Calculated properties

| crystal | case | functional | remark | initial-state Zr 3d binding-energy shift from the perfect crystal (one atom 3.0 Å from the defect's centre) [eV] | initial-state Zr 3d binding-energy shift from the perfect crystal (one atom 3.1 Å from the defect's centre) [eV] | initial-state Zr 3d binding-energy shift from the perfect crystal (one atom 3.3 Å from the defect's centre) [eV] | initial-state Zr 3d binding-energy shift from the perfect crystal (one atom 3.7 Å from the defect's centre) [eV] | initial-state Zr 3d binding-energy shift from the perfect crystal (one atom 3.8 Å from the defect's centre) [eV] |
|---|---|---|---|---|---|---|---|---|
| monoclinic zirconia | Ca-H pair (Ca_{Zr}–H_{i}), charge state -1 | r²SCAN | such values missed their lab check, which had only other elements | -0.28 | -0.01 | -0.17 | -0.34 | -0.10 |